{"formula": "tetrataenite (FeNi)", "xc": "PBEsol", "magnetic moment [μ_B/atom]": 1.57, "experimental value": "Fe0.5Ni0.5 (alloy, Fm-3m): saturation moment per atom 1.56 μB (single crystal, 300 K, disordered, volume magnetization)"}
{"formula": "ThAsS", "sg": "No. 129", "case": "(1 0 1) surface plane, 14.3 Å thick layer", "xc": "r²SCAN", "mean density of states in a window of roughly ±0.2 eV centred on EF [states/eV per atom]": 0.350}
{"formula": "Cu4Zn3Al2", "sg": "No. 164", "case": "(10-10) surface plane, 14.3 Å thick layer", "xc": "HSE06", "remark": "doubtful: the cells may differ in a second way, such as a distortion that only some of them made, so their differences needn't come from the stated change", "mean density of states in a window of roughly ±0.2 eV centred on EF [states/eV per atom]": 0.254}
{"formula": "WMo9Ge4Si2", "sg": "P1", "case": "Al substituting for Si (next to 10 Mo), 1 in 4", "xc": "HSE06", "energy of substitution [eV]": 0.40}
{"formula": "CaPd2P2", "sg": "P2/m", "xc": "PBEsol", "mean density of states in a window of roughly ±0.4 eV centred on EF [states/eV per atom]": 0.375}
{"formula": "Ga8Al3", "sg": "No. 12", "xc": "PBEsol", "volume [Å³/atom]": 17.2}
{"formula": "YbCeSe3", "sg": "Cmcm", "case": "(110) surface, 15.2 Å film", "xc": "r²SCAN", "workfunction [eV]": 5.09}
{"formula": "Li5CuSb2S8", "sg": "No. 1", "xc": "PET-OMAD-S (machine-learned potential)", "VRH shear modulus G [GPa]": 13.73, "modulus of elasticity (Hill average) [GPa]": 36.45, "ω_max(Γ) of the simulation cell [cm-1]": 403.5, "E_mix (ref. Cu3SbS4 and Li3SbS4, both Pmn21) [meV atom⁻¹]": 3.250, "Poisson's ratio (Hill)": 0.327, "polycrystalline P-wave velocity [km/s]": 4.253}
{"formula": "Ca2PdIn", "sg": "No. 123", "case": "Cd on the In site (Cd_In), 1 of 8 replaced", "xc": "r²SCAN", "atomic volume change ΔΩ/Ω0 [%]": -0.260}
{"formula": "LiVF6", "sg": "C2/m", "case": "neutral Li vacancy, 32-atom cell", "xc": "PBEsol", "computed max. energy gap near EF [eV]": 3.017, "computed energy gap between occupied and unoccupied states [eV]": 0.000}
{"formula": "L12 NbRu3", "case": "Ta on the Nb site (Ta_Nb), 1 of 8 replaced", "xc": "HSE06", "mean density of states in a window of roughly ±0.4 eV centred on EF [states/eV per atom]": 0.844}
{"formula": "MoGeO2", "sg": "No. 166", "xc": "PBEsol", "mean density of states in a window of roughly ±0.2 eV centred on EF [states/eV per atom]": 0.335, "average Fermi velocity [10⁵ m/s]": 6.224, "VRH shear modulus G [GPa]": 82.91, "modulus of elasticity (Hill average) [GPa]": 212.0, "elastic tensor component C11 [GPa]": 308.2, "elastic tensor component C12 [GPa]": 113.3}
{"formula": "MgScS2", "sg": "R-3m", "xc": "WC", "mean density of states in a window of roughly ±0.2 eV centred on EF [states/eV per atom]": 0.431, "average Fermi velocity [10⁵ m/s]": 4.533}
{"formula": "Cu3PS4", "sg": "P-43m", "case": "neutral Cu vacancy, 32-atom cell, from the pure elements", "xc": "PET-OMAD-S (machine-learned potential)", "formation energy [eV]": 0.29}
{"formula": "Ga3BN3P", "sg": "No. 156", "case": "(11-20) surface plane, 7.9 Å thick layer", "xc": "HSE06", "computed band gap Eg [eV]": 1.89}
{"formula": "Y6Zn5Sn", "sg": "No. 71", "xc": "SCAN+rVV10", "remark": "doubtful: it includes the strain energy of another functional's geometry", "formation energy from the elements [eV per atom]": -0.52}
{"formula": "CoPt2Ni4", "sg": "No. 12", "case": "(1 1 0) surface plane, 10.0 Å thick layer", "xc": "PBEsol", "mean density of states in a window of roughly ±0.2 eV centred on EF [states/eV per atom]": 1.480, "electron spin polarization in an energy window around EF [%]": -71.17, "maximum site-projected spin moment [Bohr magnetons]": 1.987}
{"formula": "HfPt3Pd4", "sg": "No. 71", "case": "(1 0 0) surface plane, 9.8 Å thick layer", "xc": "r2SCAN+D3(BJ)", "mean density of states in a window of roughly ±0.2 eV centred on EF [states/eV per atom]": 0.852}
{"formula": "cadmium chloride", "sg": "No. 166", "case": "two-dimensional (2D) nanosheet, 5L", "xc": "r2SCAN+D3(BJ)", "VBM depth below vacuum [eV]": 8.30}
{"formula": "VPd2Zn", "sg": "P4/mmm", "xc": "r²SCAN", "volume [Å³/atom]": 13.9}
{"formula": "CsVSe2", "sg": "No. 15", "xc": "PBEsol", "formation energy from the elements [eV per atom]": -0.94}
{"formula": "La5NS4", "sg": "I4/mmm", "case": "(110) surface, 11.5 Å film", "xc": "PBEsol", "mean density of states in a window of roughly ±0.2 eV centred on EF [states/eV per atom]": 0.490}
{"formula": "V2CoNiSi2", "sg": "No. 166", "xc": "PBEsol", "formation energy from the elements [eV per atom]": -0.14}
{"formula": "Si11C", "sg": "No. 115", "case": "P on the Si site (P_Si) (site 4 of 6), 1 of 44 replaced", "xc": "SevenNet-l3i5 (machine-learned potential)", "energy of substitution [eV]": 0.22}